Simulation summary

formula & symmetry & case & functional & calculated band gap [eV] & measured \\
\hline
Nb2Ta2C3 & R-3m & - & optB88-vdW & 0.00 & - \\
InHg2AgS4 & Cm & (010) surface plane, 6.2 Å thick film & LDA & 1.34 & - \\
PbGe3STe2Se & Cm & - & HSE06 & 0.73 & - \\
CuYCaTe3 & P2_1/m & (010) surface plane, 6.3 Å thick film & r2SCAN+rVV10+SOC & 0.48 & - \\
Hf4Ni4Bi3Sb & Fmm2 & - & HSE06+D3(BJ) & 0.00 & - \\
Cu2Bi2Sr2S4TeSe & Amm2 & - & r2SCAN & 1.00 & - \\
Na2FrAsS4 & I-42m & (100) surface plane, 3.6 Å thick film & HSE06 & 3.03 & - \\
Ir2Ta & - & film with its surfaces parallel to the (010) planes, slab thickness of about 12 Å & HSE06 & 0.00 & - \\
Al3Ga2PdLi3 & P-62m & - & HSE06 & 0.00 & - \\
Nb8W2Mo & C2/m & (001) surface, 12.2 Å film & PBEsol & 0.00 & - \\
Ga2LaSiGe & P3m1 & - & HSE06 & 0.00 & - \\
Cu2NiMo & P4mm & (110) surface plane, 5.5 Å thick film & HSE12s & 0.00 & - \\
GaPdMg & Pnma & (100) surface plane, 8.7 Å thick film & r2SCAN & 0.00 & - \\
Zr2Ni4GaSb & P-3m1 & (10-10) surface, 7.1 Å film & HSE06 & 0.00 & - \\
PdSeICl & P-1 & two-dimensional (2D) nanosheet, number of layers: 1 & HSEsol & 2.01 & - \\
PtCo2 & I4_1/amd & (001) surface plane, 21.9 Å thick film & PBEsol & 0.00 & - \\
Rh3Ir & Pmmm & (110) surface plane, 10.9 Å thick film & HSEsol+SOC & 0.00 & - \\
SrIr2Ge2 & I4/mmm & - & r2SCAN-L & 0.00 & - \\
B4Si4Ge4AsP3 & P-4 & - & HSE06 & 0.73 & - \\
Ti5AlPb2 & I4/mcm & (101) surface, 9.3 Å film & HSE06 & 0.00 & - \\
Fe2CoPt3 & P2/m & - & HSE06 & 0.00 & - \\
Sc2Sr2O5 & C2/m & - & HSE06 & 5.23 & - \\
CsClF2 & Pnnm & - & HSE06 & 5.92 & - \\
Sr2ZnGeN & P21/m & - & HISS & 0.00 & - \\
Zn4Hg8Se6Te3S3 & Cm & - & r2SCAN & 0.00 & - \\
Co3IrSb4P4 & P1 & - & r2SCAN & 0.27 & - \\
Au2MgSrGe2 & P-3m1 & (11-20) surface plane, 11.1 Å thick film & HSE06 & 0.00 & - \\
K2HOBr & P2_1/m & (100) surface plane, 12.6 Å thick film & SG4 & 3.35 & - \\
Po & Pm-3m & - & HSE06 & 0.00 & band gap 0 eV (metallic, no gap) \\
BiNO4 & Aem2 & two-dimensional (2D) nanosheet, 2-layer slab & HSE06+D3 & 4.36 & - \\
ThNa2F6 & P-31m & (11-20) surface plane, 8.4 Å thick film & HSE12+SOC & 7.86 & - \\
Pd2AsSe & P2_1/c & - & TM & 0.00 & - \\